Simulation summary

r2SCAN run on Rb3ScNb2O8 (space group #164) finished: CBM effective mass = 1.20 m0
r2SCAN run on TlSn2(PO4)3 (space group #167) finished: bulk elastic modulus = 131 GPa
r2SCAN run on Cr2RhC (space group #160) finished: volume-specific absorption cross-section σ_abs/V of a small sphere in H₂O (400–700 nm) = 11 μm²/μm³, volume-specific absorption cross-section σ_abs/V of a small sphere in H₂O (700–1350 nm) = 2.8 μm²/μm³
r2SCAN+rVV10 run on CoS (space group #129) finished: ε″ (interband, 0.5 eV) = 15, ε″ (interband, 0.75 eV) = 7.9, ε″ (interband, 1 eV) = 6.1, ε″ (interband, 1.25 eV) = 8.3, ε″ (interband, 1.5 eV) = 13, ε″ (interband, 2 eV) = 16
r2SCAN with spin–orbit coupling run on AgIn2SbTe2 (space group #36) finished: energy separation of the spin-split valence bands = 150 meV, conduction-band spin splitting = 60 meV, k-linear conduction-band spin-splitting coefficient = 1.5 eV Å
r2SCAN run on Bi2CuIrO8 (space group #65) finished: net magnetization = 0.2 μ_B/atom
r2SCAN+rVV10 run on RbAg2PSe4 (space group #121) finished: electron effective mass for density of states calculations = 0.19 m0, effective density of states in the conduction band at 300 K = 2.1e+18 per cm³, energy separation between the two lowest conduction bands = 2.13 eV, hole effective mass mh* = 0.50 m0, hole density-of-states effective mass = 0.49 m0, effective density of states at the valence band edge at 300 K = 8.5e+18 per cm³
r2SCAN+U+rVV10 shifted to the HSE06 gap run on RbCrCl3 (space group #15) finished: photon energy hν at the 1 per micron onset of direct absorption = 3.32 eV, theoretical absorption onset relative to the band gap = 0.09 eV, photon energy hν at the 10 per micron onset of direct absorption = 5.96 eV, 589 nm absorption coefficient due to k-conserving transitions = 0.00 per μm, photovoltaic efficiency limit of a 0.5 μm film from direct optical transitions = 1.1 %